CdHfO3 (I4/mcm)
functional: DD-r2SCANH
calculated direct band gap: 3.082 eV

C2N2O (Pbca, #61)
functional: r2SCAN0
calculated direct band gap: 7.770 eV

Li2CdSiTe4 (I-42m)
functional: GLLB-SC
calculated direct band gap: 2.340 eV

C5H3ClN2O2 (P1, #1), under 4 GPa pressure
functional: r2SCAN+D3(BJ)-ATM+SOC
calculated direct band gap: 2.738 eV

HfSn2GeO8 (Cmmm, #65)
functional: r2SCAN
calculated direct band gap: 2.539 eV

Y4Al3GaO12 (P-1, #2)
functional: LDA
calculated direct band gap: 5.452 eV

C4H6O2S2 (P-1, #2), under 4.5 GPa pressure
functional: DD-r2SCANH
calculated direct band gap: 4.939 eV

ordered Mg0.4Zn0.6S (Imm2, #44), +1% [010] uniaxial strain, lateral dimensions fixed
functional: HSE06
calculated direct band gap: 3.605 eV
strain energy: 0.626 meV atom⁻¹
axial stress under uniaxial loading (tensile positive): 1.133 GPa